{"formula": "YBi3(AsO4)4", "sg": "P1", "xc": "DFT-r2SCAN", "density [g/cm³]": 6.67, "energy above competing phases [meV/atom]": 15, "cohesive energy [eV/atom]": 4.54}
{"formula": "BrClHf", "sg": "#164", "xc": "DD-RSH-CAM with spin-orbit coupling", "calculated excess of the least direct gap over the band gap by DD-RSH-CAM [eV]": 0.96}
{"formula": "O6RhScSr3", "sg": "#167", "xc": "DFT (LDA)", "calculated least direct gap [eV]": 2.42}
{"formula": "Na3BO3", "sg": "P21/c", "case": "interstitial H", "xc": "the study of a defect in DD-RSH-CAM (on r2SCAN+rVV10's structures)", "interstitial hydrogen's donor level below the conduction-band bottom, by DD-RSH-CAM [eV]": 2.67, "defect's acceptor level by DD-RSH-CAM, above the valence-band top [eV]": 5.57, "defect's deepest level by DD-RSH-CAM, from the nearer band edge [eV]": 2.67}
{"formula": "Cu2O:Na (N_Na = 10^17.1 cm⁻³, T_growth = 1000 °C, anion share = 0.62)", "xc": "Our DFT code (r2SCAN)", "acceptor level [eV]": 0.145, "log10 of the compensating charge per cm³": 16.81}
{"formula": "Li2MgS2", "sg": "P-3m1", "xc": "DFT-HSE06", "calculated least direct gap [eV]": 4.74}
{"formula": "Ba4CeO6", "sg": "#167", "xc": "DFT-r2SCAN", "density [g/cm³]": 6.13, "energy above competing phases [meV/atom]": 39, "cohesive energy [eV/atom]": 5.68}
{"formula": "TiN: the TiN(001) surface with 3 O added, structure 1fcab8", "xc": "DFT-r2SCAN", "energy from the start [eV]": -4.34}
{"formula": "LuPd2Zr", "sg": "#59", "case": "H_i center", "xc": "DFT-r2SCAN", "binding energy of one added H atom [eV]": 0.44, "volume that one added H atom takes up [Å³]": -0.1, "change of the cell's net moment with one H atom added [μB]": 0.00}
{"formula": "SiO2: α-quartz with 1 C and 2 H added, in charge state +2, structure 613c51", "xc": "Our DFT code (PBEsol)", "energy from the start [eV]": -4.54}
{"formula": "CaLa2Se4", "sg": "#122", "xc": "DFT-r2SCAN", "magnetic moment [μB/atom]": 0.0}
{"formula": "Ba2P2S6", "sg": "#14", "xc": "r2SCAN+rVV10", "formation energy [eV/atom]": -1.4}
{"formula": "Ba2SbH", "sg": "P4/nmm", "case": "(110) surface", "xc": "r2SCAN+rVV10", "surface energy [J/m2]": 0.6}
{"formula": "Ag2CuIn3Y3", "sg": "#189", "case": "(11-21) facet", "xc": "RPBE", "adsorption energy of N by RPBE [eV]": -1.01}
{"formula": "CoNbO6Pb2", "sg": "#107", "xc": "r2SCAN+U", "largest atomic moment [μB]": 2.77, "magnetisation [T]": 0.00, "lead of parallel spins over the best other order [meV per magnetic atom]": -15}
{"formula": "GeF2Cl(CN) as modeled", "xc": "VASP (PBE-MBD)", "lattice energy [kJ/mol]": 50.6}